DFT results

Formula, Case, Functional, Remark, out-of-plane internal field E_int in the film (positive if parallel to the polarization) [MV/cm]
short-circuited SrRuO3/BaTiO3/SrRuO3 (001) capacitor with a tetragonal P4mm film and SrO-terminated electrodes, "17 cation planes thick, ending in TiO2, at -3% biaxial strain, cubic perovskite SrRuO3 strained to fit the film, abrupt single-domain model", r²SCAN+rVV10, "not checked against measurements; sensitive to spin; carriers spilled into the film in r2SCAN+rVV10, so barriers and fields reflect a pinned band edge, not the interface", -4.3
(001)-oriented polar orthorhombic Hf0.5Zr0.5O2 (space group Pca2_1) between short-circuited (110)-oriented molybdenum electrodes, "8 cation planes thick, ordered alloy, bcc Mo strained to fit the film, abrupt single-domain model, polarization counted from cubic fluorite, with 1/2 O removed for each outermost cation at its top interface, polarized toward the top interface", TASK on r²SCAN+rVV10 geometries, not checked against measurements, -3.9
"shorted PbTiO3-based FeCAP (P4mm phase, (001) orientation) with Pt(001) electrodes", "13 cation planes thick, ending in PbO, fcc Pt strained to fit the film, abrupt single-domain model", PBEsol on r²SCAN+rVV10 geometries, not checked against measurements, -1.3
(001)-oriented polar orthorhombic HfO2 (space group Pca2_1) between short-circuited (0001)-oriented ruthenium electrodes, "8 cation planes thick, hcp Ru strained to fit the film, abrupt single-domain model, polarization counted from cubic fluorite", PBEsol on r²SCAN+rVV10 geometries, not checked against measurements; the electrode is strained by up to 6.4%, 1.1
short-circuited TiN(111)/Pca2_1-Hf0.5Zr0.5O2(001)/TiN(111) heterostructure with each electrode terminated by its Ti plane, "8 cation planes thick, ordered alloy, rock-salt TiN strained to fit the film, abrupt single-domain model, polarization counted from cubic fluorite, with Ti in place of all the outermost cations at its top interface, polarized toward the top interface", LDA on r²SCAN+rVV10 geometries, not checked against measurements; sensitive to spin; the film became distorted at an interface, -0.9
short-circuited SrMoO3/PbTiO3/SrMoO3 (001) capacitor with a tetragonal P4mm film and SrO-terminated electrodes, "17 cation planes thick, ending in TiO2, cubic perovskite SrMoO3 strained to fit the film, abrupt single-domain model", RPBE on r²SCAN+rVV10 geometries, "not checked against measurements; sensitive to the k-mesh; carriers spilled into the film in r2SCAN+rVV10, so barriers and fields reflect a pinned band edge, not the interface", -3.1
short-circuited TaC(111)/wz-Al0.67Sc0.33N(0001)/TaC(111) heterostructure with each electrode terminated by its C plane, "8 cation planes thick, ordered alloy with zigzag chains of the rarer cation, rock-salt TaC strained to fit the film, abrupt single-domain model", r²SCAN+rVV10, not checked against measurements, 2.4
polar Pca2_1 ZrO2(001) slab between two RhAl(110) electrodes held at the same potential, "8 cation planes thick, CsCl-type RhAl strained to fit the film, abrupt single-domain model, polarization counted from cubic fluorite", PBEsol on r²SCAN+rVV10 geometries, not checked against measurements, 1.1